Computed values

| Crystal | Space group | Functional | Remark | Energy of formation [eV per atom] |
|---|---|---|---|---|
| BaAgInGa₂ | Imm2, #44 | vdW-DF | doubtful: it includes the strain energy of another functional's geometry | -0.37 |
| ZrNbAl₆ | Amm2, #38 | DFT-r2SCAN | - | -0.41 |